Calculated properties

In-Ga-Zn oxide (amorphous, 10:1:1 metal atomic ratio), O atom (bonded to 3 In; 3.93 Å from the defect) at an O vacancy (charge 0; the missing O was bonded to 4 In; nearest metals In at 1.8 Å, In at 2.0 Å, In at 2.4 Å, In at 2.7 Å and In at 3.9 Å)
functional: LAK on r2SCAN geometries
remark: such values missed their lab check; a learned potential made the glass
quadrupole coupling C_Q of ¹⁷O: 2.92 MHz

the reaction Si2Cl6* → 2 SiCl3* on Si-terminated NiSi2(111) precovered with 15.6 Si per nm², 1.15 nm² cell
functional: harmonic transition-state theory on r2SCAN+rVV10//rev-vdW-DF2
remark: the same calculation in rev-vdW-DF2 missed its lab check on clean surfaces' barriers; a lower path, on which other bonds change too, may exist; only an estimate, as no saddle converged; may be too fast, as any rise to the separated fragments isn't counted; further bonds break past the saddle
log10 of the forward rate constant in s⁻¹ (200 °C): -13.8
log10 of the forward rate constant in s⁻¹ (300 °C): -8.8
log10 of the forward rate constant in s⁻¹ (400 °C): -5.2
log10 of the reaction probability per collision from the gas (300 °C): -22.1